| Formula | Symmetry | Case | Theory | Remark | Result |
|---|---|---|---|---|---|
| CdSnS2 | R3m | - | HSE06@PBE | - | calculated band-gap energy 0.51 eV |
| TiB | Pnma | (010) surface, 4.6 Å film | GGA-PBE | - | work function 3.79 eV |
| TaWTe4 | P-6m2 | I replacing Te (ITe) (next to 3 W), 25% I doping | LDA (VWN) | - | average DOS within approximately ±0.4 eV of the Fermi level 0.846 states/eV per atom |
| MgSiO3 | C2/m | neutral Mg vacancy, 30-atom cell, from the pure elements | BLYP | doubtful: it includes the strain energy of another functional's geometry | E_form 7.65 eV |